When the band of the O-H stretch of hydrogen-bonded OH bonded to Si (one mode per cell) at the reacting site before the step O-MoCl4* + BEt3 → O-MoEtCl3* + BEt2Cl (earlier: MoCl5 binds at O-H and loses Cl as HCl) on α-cristobalite SiO2(101) with 4.9 single silanols per nm² (1.6 nm² cell) is calculated with r2SCAN+rVV10 (remark: such values missed their lab check in r2SCAN+rVV10), the band position (harmonic approximation) is 3634 cm⁻¹ and the harmonic wavenumber with deuterium substituted for hydrogen is 2649 cm⁻¹. When incorporated water (one molecule, as H2O or two hydroxyls) in low-density InGaZnO4 glass (ρ = 5.53 g·cm⁻³) (mean across sites adjacent to voids) is calculated with HSE06 (remark: a learned potential made the glass; not checked against measurements, and a related check on crystals missed), the E(2 OH) − E(intact molecule) is -0.41 eV. We ran r2SCAN+rVV10 on the band of the O-H stretch of OH bonded to Al (one mode per cell) at the reacting site after the step O-H* + HfCl4 → O-HfCl3* + HCl on hydroxylated (1-102) surface of α-Al2O3 at OH coverages of 4.1 nm⁻² (terminal) and 4.1 nm⁻² (bridging) (1.2 nm² surface cell) (remark: such values missed their lab check in r2SCAN+rVV10; the product may have lower forms) and found that its band position (harmonic approximation) is 3869 cm⁻¹, its Morse-estimated fundamental ν_01 is 3683 cm⁻¹ and its harmonic wavenumber with deuterium substituted for hydrogen is 2818 cm⁻¹. When a near-interface C vacancy, SiO2 on the polar faces of 4H SiC, model no. 3 (5.8 Å into the 4H-SiC from interface 2, the C face, (000-1), of 4H-SiC against SiO2, at a site bonded to 4 Si, Fermi level at the VBM of 4H-SiC, against graphite) is calculated with HISS (remark: one site in one model; not checked against measurements), the ΔE_f, charge state +2 is 1.45 eV, the ΔE_f, charge state +1 is 3.24 eV, the ΔE_f, charge state 0 is 5.15 eV, the ΔE_f, charge state -1 is 8.41 eV and the ΔE_f, charge state -2 is 11.58 eV. When H loss from adsorbed HCOOH to give COOH* and H* on Ru(10-15) after preadsorption of 1.8 C5H5 per nm² (supercell area of 1.69 nm²) is calculated with r2SCAN+rVV10//rev-vdW-DF2 (remark: not checked against measurements), the reaction energy at infinite separation of the adsorbed species is -0.88 eV. We ran HISS on trivalent Si center back-bonded to two Si atoms and one O atom near the Si(001)/HfO2 interface (0.4 Å into the Si from interface 1, the upper (001) face of Si against HfO2, total charge 0, reaction: Si• + NH3 → Si-NH2 + H) (remark: one path at one site in one model; the bonds that change differ from those named; the released atom ends up bonded, not free; not checked against measurements) and found that its transition-state energy relative to the isolated neutral dangling bond and gas-phase NH3 is 0.94 eV. We ran PBEsol on r2SCAN+rVV10 geometries on an isolated (100)-oriented ZnO film with 6 cation layers, taken from the body-centred tetragonal P42/mnm structure (2×1 slab with H2O adsorbed on both sides, 4 per 36 Å² on each, indexed to a 5.5 × 5.5 × 3.3 Å cell) (remark: the same calculation in r2SCAN+rVV10 missed its lab check) and found that its surface energy σ (mean of both faces, relative to the crystal and free H2O at 0 K) is -1.06 J m⁻² and its E_ads per H2O on the clean slab (negative if exothermic) is -0.969 eV. We ran r2SCAN ΔSCF on an O atom (neighbours Zn at 2.02 Å (which has 4 O), In at 2.04 Å (4 O), Zn at 2.13 Å (4 O), In at 2.23 Å (6 O); 2.51 Å from the defect) at an O vacancy (charge +2; the missing O was bonded to 2 In and 2 Zn; nearest metals In at 2.1 Å, Zn at 2.2 Å, In at 2.6 Å, Zn at 2.8 Å and In at 3.4 Å) in amorphous indium gallium zinc oxide with an atomic ratio of In:Ga:Zn = 5:1:3 (remark: not checked against measurements; a learned potential made the glass; without the cell's charged background, about 0.2 eV higher per unit of positive charge) and found that its O 1s binding energy relative to the average for oxygen in the defect-free film is 0.68 eV. When the band of the symmetric Co-C stretch of CH bonded to two C and Co (one mode per cell) at the reacting site after the step CoCp(CO)2 → Co(C5H5)(CO)* + CO* on bare Mo(110) (1.1 nm² cell) is calculated with PBEsol (remark: the product may have lower forms), the mean bond length ⟨r⟩ of the stretching bonds is 2.061 Å. We ran HISS on the Cu_Ge defect in rutile germanium dioxide (net magnetization 3 μB (q = 0), 2 μB (q = -1)) (remark: the carrier changes its orbital on the way; from an extrapolated curve; such barriers missed their lab check, and real ones can be far lower) and found that its classical hole capture barrier at charge -1 from the configuration coordinate diagram is 0.02 eV. We ran HSE06 on r2SCAN geometries on Ge:Pb (Fd-3m, [Pb] = 3.4×10²⁰ cm⁻³, 0.781% of Ge sites) (periodically repeated neutral dopants, lattice constants fixed at the undoped r2SCAN values, no SOC, L-point conduction band edge) (remark: this method missed its lab check; other states lie between the host-like edges; the band edge that is followed isn't the host's outermost in this method) and found that its calculated doping-induced band gap change between the host-like band edges is -0.021 eV. We ran PBEsol ΔSCF on r2SCAN+rVV10 geometries on a surface O atom (bonded to 2 Hf, and to Si of the adsorbate; level with the adsorbate-free surface's top heavy atom) beside intact adsorbed SiH3(NiPr2) on bare monoclinic HfO2(-111) (coverage 0.76 per nm²) (remark: its lab check passed, but had no case like this; at best metastable, as a reacted form is lower) and found that its E_B(O 1s) (adsorbate-free surface E_vac = 0, calibrated to one experimental line) is 535.36 eV and its O 1s BE shift from the substrate signal is -0.29 eV. We ran r2SCAN on beryllium (Be) (P63/mmc, hexagonal) (under (0001)[1-100] shear, all other stress components relaxed) and found that its initial shear modulus is 175 GPa. We ran HSE06 on r2SCAN geometries on an O atom (bonded to 1 In, 1 Ga and 2 Zn; to 1 In, 1 Ga and 1 Zn without the defect; 2.16 Å from the defect) at interstitial H (charge -1; as H on metal; nearest metals In at 1.8 Å, Ga at 2.0 Å, Zn at 2.0 Å, Ga at 2.8 Å and Ga at 3.1 Å) in amorphous In-Ga-Zn oxide (In:Ga:Zn = 3:2:1) (remark: such values missed their lab check; a learned potential made the glass; usually not the lowest form at this charge) and found that its electric quadrupole coupling constant C_Q of the O-17 nucleus is 1.89 MHz. We ran r2SCAN on an O vacancy (charge 0) in In-Zn-O in the amorphous phase (In:Zn at. ratio 1:1) (remark: not checked against measurements; a learned potential made the glass; with the core hole its sign may differ; some sites may ionize in a larger cell; some sites aren't minima in HSE06; some sites include a lasting rearrangement of the glass) and found that its initial-state O 1s binding energy shift (averaged over O atoms within 4 Å of the defect, relative to the same atoms in the defect-free structure, mean of 25 sites) is 0.03 eV, its initial-state O 1s binding energy shift (averaged over O atoms within 4 Å of the defect, relative to the same atoms in the defect-free structure, minimum of 25 sites) is -0.14 eV, its initial-state O 1s binding energy shift (averaged over O atoms within 4 Å of the defect, relative to the same atoms in the defect-free structure, maximum of 25 sites) is 0.18 eV and its scatter (1σ) of the initial-state O 1s binding-energy shift among 25 sites, each averaged over the O within 4 Å of the defect, relative to the same atoms without it is 0.07 eV. When an adlayer of CHC on Rh(100) (1.16 nm² cell) is calculated with rev-vdW-DF2 (remark: a forced packing, past saturation), the mean reaction energy per adsorbate for forming the adlayer from CH4(g) and H2(g), at 10.3 nm⁻² is 3.00 eV and the mean reaction energy per adsorbate for forming the adlayer from CH4(g) and H2(g), at 11.2 nm⁻² is 3.26 eV. When a surface Pt atom (bonded to 9 Pt, and to Al of the adsorbate; level with the adsorbate-free surface's top heavy atom; one of 3 alike) beside reacted AlEt3 (split into C2H5Al (on Pt) and 2 × C2H5 (on Pt)) on bare (111)-oriented platinum surface (coverage = 0.94/nm2) is calculated with r2SCAN+rVV10 (remark: other products may be lower), the minimum bond distance r_min(Pt–Pt) is 2.73 Å, the longest Pt–Pt bond length is 2.88 Å and the length of the Pt-Al bond to the adsorbed species is 2.44 Å. We ran DD-PBE0 on HSE06 geometries on the N_Ge–C_Ge complex in diamond-cubic germanium (Fd-3m, cubic) (at the measured lattice, charge -2, spin 1/2, about C1 symmetry, nucleus: N with 1 C at 1.24 Å and 1 Ge at 1.86 Å, part of the defect, 4.2 Å from the atom with the most spin) (remark: probably depends on the cell's size) and found that its isotropic ¹⁴N hfcc is 1.11 MHz, its ¹⁴N anisotropic hyperfine constant b (A∥ = a + 2b) is 0.02 MHz and its spin-up minus spin-down electron count in the atom's Voronoi cell is 0.001 electrons. When the Mo_Si defect in 4H-silicon carbide (4H polytype, charge +1, spin 1/2, on the quasi-cubic site of Si, about Cs symmetry, nucleus: Mo with 4 C at 1.97 to 2.01 Å, part of the defect and with the most spin) is calculated with HSE06 (remark: transition-metal guests' couplings missed their lab check; the orbital term is left out, and may be large), the isotropic hyperfine coupling constant a_iso of ⁹⁵Mo is 57.0 MHz and the anisotropic ⁹⁵Mo hyperfine constant b (A∥ = a + 2b) is 26.7 MHz. We ran r2SCAN on the recoil ejection of P from the surface of clean GaP(110) (momentum imparted along the outward normal to P lying 2.13 Å below the uppermost atom and held to the surface by 4 P-Ga bonds, 1.25 nm² surface cell at 0 K) and found that its mean length of its P–Ga bonds with the surface prior to the kick is 2.35 Å, its net Bader charge of the kicked phosphorus atom prior to recoil is -0.85 e and its pre-recoil average Bader net charge of the gallium atoms bonded to it is 0.83 e. When the reaction Cl(g) → Cl(surface) on initially bare Si-Co-Si-trilayer-terminated CoSi2(111) after adsorption of 0.9 Cl per nm² (1.10 nm² supercell) is calculated with r2SCAN+rVV10 (remark: not checked against measurements), the integral reaction energy at this coverage, averaged from zero coverage is -3.45 eV. We ran HSE06 ΔSCF on r2SCAN+rVV10 geometries on an S atom (bonded to H and C, and to Ti of the surface) of intact adsorbed MeSH on bare anatase TiO2(101) (coverage 0.86 per nm²) (remark: not checked against measurements) and found that its core-level S 2p3/2 binding-energy shift (relative to S bonded to H and C in gaseous MeSH) is -0.14 eV. We ran LDA on polar orthorhombic (Pca21) Hf0.5Zr0.5O2 with Al on 6.25% of the cation sites and H on 3.12% of the anion sites (stress-free, one quasi-random Hf15Zr15Al2O62H2 cell, uniform polarization reversal with the polar and spacer layers swapping roles) (remark: the same calculation in r2SCAN+rVV10 missed its lab check; the saddle didn't fully converge; real films switch at far lower fields) and found that its intrinsic coercive field from max. dE/dP along the path, forward switching is 9.1 MV/cm and its intrinsic coercive field for backward switching, from the steepest slope of the energy path is 6.1 MV/cm. We ran rev-vdW-DF2 on the AbBcBbA BcCaCcB to AbBcBbA CaAbAaC sliding transition of a parallel WSi2N4 bilayer (compressive normal stress of 2 GPa across the layers, letters run bottom to top, capital letters denote anions) (remark: not checked against measurements) and found that its shear domain wall energy (Frenkel-Kontorova model) is 1.986 eV/nm, its tensile-type domain boundary energy (Frenkel-Kontorova) is 3.309 eV/nm and its tensile domain wall width (Frenkel-Kontorova model) is 9.78 nm.